| Formula | Symmetry | Case | Theory | Result |
|---|---|---|---|---|
| zinc cadmium telluride (ZnCd₃Te₄) | R3m | - | r2SCAN | electron band mass 0.10 m₀ |
| InAl₄SbAs₄ | Imm2 | ε_biax = +1.5% in the (001) plane | TM | atomic volume 25.1 A^3/atom |